Calculations on an O atom (bonded to 1 In and 2 Ga; 2.41 Å from the defect) at interstitial H (charge -1; as H on metal; nearest metals Ga at 1.5 Å, Ga at 2.2 Å, Ga at 2.6 Å, Ga at 3.2 Å and Ga at 3.3 Å) in amorphous In-Ga oxide (In:Ga = 1:5) with HSE06 on r2SCAN geometries (remark: such values missed their lab check; a learned potential made the glass; usually not the lowest form at this charge; the sign means little, as η is near 1) yield a C_Q(¹⁷O) of 5.92 MHz.

Calculations on an O atom (bonded to 1 Ga and 3 Zn; 3.36 Å from the defect) at interstitial H (charge -1; as a hydroxyl; nearest metals Ga at 2.5 Å, Zn at 2.6 Å, Zn at 2.7 Å, Zn at 2.8 Å and Ga at 2.8 Å) in amorphous Ga-Zn oxide (Ga:Zn = 1:2) with r2SCAN (remark: such values missed their lab check; a learned potential made the glass; metals trap two of the electrons, and in HSE06 such forms are almost never as stable as charge +1) yield a C_Q(¹⁷O) of 3.19 MHz and an EFG asymmetry parameter η of 0.72.

With r2SCAN, we obtain for an O atom (bonded to 2 Ga and 1 Zn at 1.83 to 1.94 Å) in amorphous Ga-Zn mixed oxide with a molar Ga-to-Zn ratio of 2:1 (defect-free, quenched sample 5) (remark: such values missed their lab check; a learned potential made the glass) a C_Q(¹⁷O) of 5.19 MHz and an EFG asymmetry parameter η of 0.28.

With r2SCAN, we obtain for an O atom (bonded to 4 In; 2.83 Å from the defect) at interstitial H (charge +1; as a hydroxyl; nearest metals In at 2.7 Å, In at 2.7 Å, In at 2.9 Å, Zn at 3.1 Å and In at 3.1 Å) in amorphous indium gallium zinc oxide with an atomic ratio of In:Ga:Zn = 10:1:1 (remark: such values missed their lab check; a learned potential made the glass) a C_Q(¹⁷O) of -1.63 MHz and an EFG asymmetry parameter η of 0.28.

With r2SCAN, we obtain for an O atom (bonded to 3 Ga; 3.18 Å from the defect) at an O vacancy (charge +2; the missing O was bonded to 3 Ga; nearest metals Ga at 1.8 Å, Ga at 2.4 Å, Ga at 2.6 Å, Ga at 2.9 Å and Ga at 3.3 Å) in amorphous Ga-Zn mixed oxide with a molar Ga-to-Zn ratio of 5:1 (remark: such values missed their lab check; a learned potential made the glass; includes a lasting rearrangement of the glass) a C_Q(¹⁷O) of 5.82 MHz and an EFG asymmetry parameter η of 0.16.

With LAK on r2SCAN geometries, we obtain for an O atom (bonded to 2 In and 2 Zn; 3.09 Å from the defect) at an O vacancy holding one H (charge -1; as H on metal; the missing O was bonded to 2 In and 2 Zn; nearest metals In at 1.9 Å, Zn at 2.1 Å, Zn at 2.1 Å, In at 2.2 Å and Zn at 3.5 Å) in amorphous In-Zn mixed oxide with a molar In-to-Zn ratio of 1:2 (remark: such values missed their lab check; a learned potential made the glass; it may ionize in a larger cell; metals trap two of the electrons, and in HSE06 such forms are almost never as stable as charge +1) a C_Q(¹⁷O) of -3.56 MHz.

With r2SCAN, we obtain for an O atom (bonded to 3 Ga; 3.69 Å from the defect) at interstitial H (charge +1; as a hydroxyl; nearest metals Ga at 2.3 Å, Ga at 2.5 Å, Ga at 2.5 Å, Ga at 2.9 Å and Zn at 3.0 Å) in amorphous indium gallium zinc oxide with an atomic ratio of In:Ga:Zn = 2:3:1 (remark: such values missed their lab check; a learned potential made the glass; includes a lasting rearrangement of the glass) a C_Q(¹⁷O) of 5.49 MHz and an EFG asymmetry parameter η of 0.35.

With LAK on r2SCAN geometries, we obtain for an O atom (bonded to 1 Ga and 2 Zn; 2.65 Å from the defect) at an O vacancy holding one H (charge +1; as H on metal; the missing O was bonded to 2 In and 2 Zn; nearest metals In at 1.9 Å, Zn at 2.0 Å, Zn at 2.2 Å, In at 3.0 Å and Ga at 3.0 Å) in amorphous In-Ga-Zn oxide (In:Ga:Zn = 1:1:4) (remark: such values missed their lab check; a learned potential made the glass) a C_Q(¹⁷O) of 4.02 MHz.

Calculations on an O atom (bonded to 2 In and 2 Ga; to 2 In and 1 Ga without the defect; 3.27 Å from the defect) at interstitial H (charge -1; as H on metal; nearest metals Ga at 1.7 Å, In at 1.9 Å, Ga at 3.0 Å, Ga at 3.3 Å and In at 3.3 Å) in amorphous In-Ga mixed oxide with a molar In-to-Ga ratio of 1:2 with HSE06 on r2SCAN geometries (remark: such values missed their lab check; a learned potential made the glass; usually not the lowest form at this charge) yield a C_Q(¹⁷O) of 3.17 MHz.

Calculations on an O atom (bonded to 3 In and 1 Zn; 3.20 Å from the defect) at an O vacancy (charge 0; the missing O was bonded to 2 In and 2 Zn; nearest metals Zn at 1.5 Å, In at 1.9 Å, In at 2.0 Å, Zn at 2.9 Å and Zn at 3.5 Å) in amorphous In-Ga-Zn oxide (In:Ga:Zn = 5:1:3) with r2SCAN (remark: such values missed their lab check; a learned potential made the glass; the structure isn't a minimum in HSE06) yield a C_Q(¹⁷O) of -2.05 MHz and an EFG asymmetry parameter η of 0.40.

Calculations on an O atom (bonded to 2 In and 1 Zn; 3.92 Å from the defect) at interstitial H (charge +1; as a hydroxyl; nearest metals Zn at 2.4 Å, Zn at 2.4 Å, In at 2.5 Å, In at 2.6 Å and Ga at 2.7 Å) in amorphous indium gallium zinc oxide with an atomic ratio of In:Ga:Zn = 2:1:2 with r2SCAN (remark: such values missed their lab check; a learned potential made the glass) yield a C_Q(¹⁷O) of 4.74 MHz and an EFG asymmetry parameter η of 0.26.

With HSE06 on r2SCAN geometries, we obtain for an O atom (bonded to 1 In, 1 Ga and 1 Zn at 1.85 to 2.10 Å) (the higher in coupling of 2 such) in amorphous indium gallium zinc oxide with an atomic ratio of In:Ga:Zn = 1:1:2 (defect-free, quenched sample 7) (remark: such values missed their lab check; a learned potential made the glass) a C_Q(¹⁷O) of 5.64 MHz.

Calculations on an O atom (bonded to 2 In and 2 Zn; 2.65 Å from the defect) at an O vacancy (charge +2; the missing O was bonded to 3 In and 1 Zn; nearest metals In at 2.3 Å, In at 2.3 Å, Zn at 2.5 Å, In at 2.5 Å and Ga at 3.4 Å) in amorphous indium gallium zinc oxide with an atomic ratio of In:Ga:Zn = 3:2:1 with r2SCAN (remark: such values missed their lab check; a learned potential made the glass; includes a lasting rearrangement of the glass) yield a C_Q(¹⁷O) of -2.07 MHz and an EFG asymmetry parameter η of 0.67.

Calculations on an O atom (bonded to 2 Ga and 1 Zn; 3.54 Å from the defect) at an O vacancy (charge +2; the missing O was bonded to 3 In; nearest metals In at 2.1 Å, In at 2.2 Å, In at 2.4 Å, Ga at 3.2 Å and In at 3.3 Å) in amorphous InGaZnO₄ with LAK on r2SCAN geometries (remark: such values missed their lab check; a learned potential made the glass) yield a C_Q(¹⁷O) of 5.35 MHz.

With HSE06 on r2SCAN geometries, we obtain for an O atom (bonded to 3 In at 2.11 to 2.13 Å) in amorphous indium gallium zinc oxide with an atomic ratio of In:Ga:Zn = 3:1:1 (defect-free, quenched sample 8) (remark: such values missed their lab check; a learned potential made the glass) a C_Q(¹⁷O) of 5.16 MHz.

Calculations on an O atom (bonded to 4 In; 3.70 Å from the defect) at interstitial H (charge -1; as a hydroxyl; nearest metals In at 2.5 Å, In at 2.7 Å, In at 2.8 Å, In at 3.2 Å and In at 3.3 Å) in amorphous indium gallium zinc oxide with an atomic ratio of In:Ga:Zn = 4:1:1 with r2SCAN (remark: such values missed their lab check; a learned potential made the glass; metals trap two of the electrons, and in HSE06 such forms are almost never as stable as charge +1; includes a lasting rearrangement of the glass) yield a C_Q(¹⁷O) of 1.73 MHz and an EFG asymmetry parameter η of 0.28.